We ran r2SCAN ΔSCF on r2SCAN+rVV10 geometries on an F atom (bonded to C; one of 3 alike) of intact adsorbed CF4 on bare (0001) β-Si3N4 (adsorbed at an areal density of 0.67/nm²) (remark: not checked against measurements; the surface is metastable, as it has a lower form; at best metastable, as a reacted form is lower) and found that its initial-state part of the F 1s shift (relative to F bonded to C in gaseous CF4) is 1.59 eV.
We ran r2SCAN ΔSCF on r2SCAN+rVV10 geometries on an F atom (bonded to Ge of the surface; one of 2 alike) of the adsorbed product of the step WF5* → WF4* + F* (earlier: WF6 dissociates at its bond to F) on bare Ge(100) p(2×2) surface with tilted dimers (adsorbed at an areal density of 0.78/nm²) (remark: not checked against measurements; the product may have lower forms) and found that its initial-state part of the F 1s shift (relative to F bonded to W in gaseous WF6) is -2.83 eV.